Calculated properties

Q: What does r2SCAN+rVV10 with HSE06 band edges give for lithium in an interstitial position in α-dilanthanum trisulfide (remark: Its formation energy is below zero at every Fermi level, so either the crystal takes up this defect in bulk, or a competing phase that would limit it isn't listed)?
A: The transition level above valence band (+1/0) is 1.71 eV and the transition level below conduction band (+1/0) is 0.02 eV.